crystal  symmetry  case  functional  result
In2B3As5  #44  -  DFT-PBEsol  DOS within ~0.2 eV of E_F 0.038 states/eV per atom
ordered Ga0.5Al0.5N  #26  on the lattice of InAlN2  DFT-PBEsol  calculated minimum direct band gap 1.831 eV